Computed values

In1 Mg2 O6 Ta1 [R3, #146] / DFT (r2SCAN) / electron effective mass in the ab plane 1.2 mₑ / me*[001] 1.1 mₑ